CuScSnTe₂Se [Cmcm, no. 63] by r2SCAN + SOC => valence spin splitting 0.00 meV, valence spin splitting coefficient α 0.00 eV Å, conduction spin splitting 0.00 meV, conduction spin splitting coefficient α 0.00 eV Å
SrMg₂N₂ [P3̄m1, no. 164] by r²SCAN => shear modulus 77.5 GPa, Young's modulus 185 GPa, Poisson ratio 0.20, density 3.80 g/cm³, hydrostatic bulk modulus 102 GPa, universal anisotropy index 0.20
HfPdSn [P6₃mc, no. 186] by HSE => calculated band gap 0.00 eV
NaCu₂AsSe₄ [I4̄2m, no. 121] by r²SCAN => nearest neighbours (As–Se) 2.38 Å, nearest neighbours (Cu–Se) 2.43 Å, nearest neighbours (Na–Se) 2.82 Å